Computed values

B1 Ga3 In1 N1 P4 in Cm, monoclinic by HSE -> ΔEf -0.25 eV per atom
Cu1 Lu1 Mg1 P2 in P3m1, trigonal by HSE (remark: doubtful: it includes the strain energy of another functional's geometry) -> ΔEf -1.02 eV per atom
As3 Sc1 Te6 in R3m, rhombohedral by r2SCAN+D3(BJ) -> ΔEf -0.34 eV per atom
Br2 Ca1 Sr1 in R-3m, rhombohedral by r²SCAN -> ΔEf -1.66 eV per atom
Cd2 Rb2 S4 Sr1 in C2/m, monoclinic by SG4 -> ΔEf -1.11 eV per atom
BaTaRuAs2 in I-4m2 by optB86b-vdW (remark: doubtful: it includes the strain energy of another functional's geometry) -> ΔEf -0.65 eV per atom
Cu2 Hg1 Pb1 S4 in I-42m, tetragonal by r2SCAN+rVV10 -> ΔEf -0.34 eV per atom
Fe3 Ni1 Ta2 in R-3m, rhombohedral by PET-OMat-S (machine-learned potential) -> ΔEf -0.22 eV per atom
Be1 S1 Se1 Sn1 in P3m1, trigonal by GGA-PBEsol -> ΔEf -0.51 eV per atom
La1 N4 Sr1 in C2, monoclinic by SCAN+rVV10 (remark: doubtful: it includes the strain energy of another functional's geometry) -> ΔEf -0.93 eV per atom
Bi1 Nb1 O6 Sr2 in R-3, rhombohedral by SCAN (remark: doubtful: it includes the strain energy of another functional's geometry) -> ΔEf -2.71 eV per atom
Li5InO4 in P2/m by LDA (remark: doubtful: it includes the strain energy of another functional's geometry) -> ΔEf -2.02 eV per atom
Al1 C4 Ru1 Zr6 in P-6m2, hexagonal by LAK (remark: doubtful: it includes the strain energy of another functional's geometry) -> ΔEf -0.77 eV per atom
In2 Ni1 in Fm-3m, cubic by SevenNet-0 (machine-learned potential) -> ΔEf -0.15 eV per atom
AgCu in P63/mmc by HSE -> ΔEf 0.35 eV per atom
Ge1 Mn3 in P63/mmc, hexagonal by SevenNet-0 (machine-learned potential) -> ΔEf -0.08 eV per atom
ZrRuFeGe in F-43m by RPA@r2SCAN -> ΔEf -0.44 eV per atom
Hf1 Se7 Te1 W3 in P3m1, trigonal by HSE06+D3(BJ) -> ΔEf -0.68 eV per atom
Cs1 Na1 S1 in P-6m2, hexagonal by RPA@r2SCAN -> ΔEf -1.28 eV per atom
In2Au3As5 in R3m by GGA-PBEsol -> ΔEf 0.13 eV per atom
CrTiSi2C4 in P3m1 by HSE -> ΔEf 0.02 eV per atom
C3 Si5 in R3m, rhombohedral by r²SCAN -> ΔEf 0.21 eV per atom
Au1 C1 Ir1 Y2 in P4/mmm, tetragonal by HSE -> ΔEf -0.82 eV per atom
NbTe2Cl2 in C2/m by HSE06+D3(BJ) -> ΔEf -0.82 eV per atom
Al7 P4 Sb3 in R3m, rhombohedral by SevenNet-0 (machine-learned potential) -> ΔEf -0.38 eV per atom
Ag1 F6 K1 Ti1 in P312, trigonal by rSCAN (remark: doubtful: it includes the strain energy of another functional's geometry) -> ΔEf -3.04 eV per atom
Al4 Sb2 Sn1 Te1 in I-42m, tetragonal by PET-OMAD-S (machine-learned potential) -> ΔEf -0.10 eV per atom
K1 La1 O2 in P63/mmc, hexagonal by GGA-PBEsol -> ΔEf -2.72 eV per atom
LiRhS2 in R-3m by LDA (remark: doubtful: it includes the strain energy of another functional's geometry) -> ΔEf -0.92 eV per atom
tetradymite-type Te2Bi2Se in R-3m, rhombohedral by SCAN (remark: doubtful: it includes the strain energy of another functional's geometry) -> ΔEf -0.23 eV per atom [lab value: formation enthalpy = -112 kJ/mol]
Cd2MgZn3Te6 in P1 by r²SCAN -> ΔEf -0.64 eV per atom
Ag5In in R32 by r²SCAN -> ΔEf -0.04 eV per atom